Simulation summary

amorphous InGaZnO4 with 6.9 OH per nm², reaction O-TaCl4* + H2O → O-TaCl3(OH)* + HCl (co-reactant's ligand exchange; following O-H* + TaCl5 → O-TaCl4* + HCl; the grafted Ta is bonded to one O and one OH of the surface), 1.16 nm² cell by HSE06-D3(BJ)//r²SCAN+rVV10 (remark: r2SCAN+rVV10 missed its lab check on barriers; a higher saddle may lie on the way; one patch of a glass that a learned potential made) -> apparent barrier referenced to separated reactants 0.16 eV, reverse reaction barrier measured from an intermediate 0.45 eV